DFT results

| formula | symmetry | system | theory | adsorption energy ΔE_ads of Cl at the random-phase approximation (RPA) level [eV] |
|---|---|---|---|---|
| CuLi₂As(0001) surface | P6₃/mmc | sites: 1 | RPA, on RPBE's structures | -2.24 |